Calculated properties

- ordered Cs0.5K1.5AuSb (Pm): r2SCAN average nearest-neighbor distance at the 2-coordinate Sb site 2.659 angstrom